With rev-vdW-DF2, we obtain for Fe3SSe2 (space group P4/nmm, no. 129) (-0.8% (001) biaxial strain) a net magnetic moment μ of 0.01 μB/atom.
With PBEsol+U, we obtain for clinopyroxene cobalt metagermanate (magnetic ordering: ferromagnetic) a net magnetic moment μ of 0.60 μB/atom.
Calculations on silver chromium disulfide (space group R3m, no. 160) (under uniaxial strain of +0.75% in the [1-100] direction) with PBEsol yield a net magnetic moment μ of 0.75 μB/atom.
With PBE, we obtain for CrPb3Rh3Sn2 (space group Fmmm, no. 69) a net magnetic moment μ of 0.36 μB/atom.
Calculations on CoCuPt (space group P3m1, no. 156) (+1.6% (0001) biaxial strain) with PBE yield a net magnetic moment μ of 0.64 μB/atom.
Calculations on Ag3Mn2Na11O9 (space group P3, no. 143) with r2SCAN yield a net magnetic moment μ of 0.40 μB/atom.
Calculations on O4RuTi (space group P21/c, no. 14) with r2SCAN yield a net magnetic moment μ of 0.33 μB/atom.
Calculations on a 2D form of Bi2Br2TiZr with LDA (remark: doubtful) yield a net magnetic moment μ of 0.00 μB/atom.
With PBEsol, we obtain for Li2MnN2 (space group P-3m1) (+0.75% uniaxial strain along [1-100]) a net magnetic moment μ of 0.60 μB/atom.
With PBE, we obtain for L10-ordered GaMn (+1.5% (001) biaxial strain) a net magnetic moment μ of 1.25 μB/atom.
Calculations on CuMgO2 (space group R-3m, no. 166) with PBE+D3(BJ) yield a net magnetic moment μ of 0.25 μB/atom.
Calculations on Co2Fe3Pd (space group Cmmm, no. 65) with PBE yield a net magnetic moment μ of 2.09 μB/atom.